Crystal, Space group, System, Method, Remark, Result
NbVN2, Pmm2, "neutral Nb-on-V antisite, 32-atom cell, from the pure elements", r2SCAN, -, E_f -0.02 eV
cubic ScB12, -, -, r2SCAN+rVV10, doubtful, N(E) within ~0.4 eV of EF 0.076 states/eV per atom
ordered SnS1.5Se0.5, Pmc2_1, "two-dimensional (2D) nanosheet, 2 layers thick", rSCAN, doubtful, valence band maximum below the vacuum level 6.48 eV
ZnCr2O2Se2, Cm, -, PBEsol, -, largest atomic spin magnetic moment 2.499 μ_B
Ag2HgSiTe4, I-42m, "(100) surface, 15.5 Å film", LDA, -, EA 4.88 eV
orthorhombic PtSi, -, "(100) surface, 8.4 Å thick film", PBEsol, -, surface energy γ 1.76 J m-2
SnGeSb4Te8, C2/m, "neutral Te-on-Sb antisite (site 2 of 2), 42-atom cell, from the pure elements", rVV10, -, E_f 0.86 eV
Ge4S2SeTe, Cm, "(010) surface, 7.9 Å thick film", PBE, -, valence band maximum below the vacuum level 4.94 eV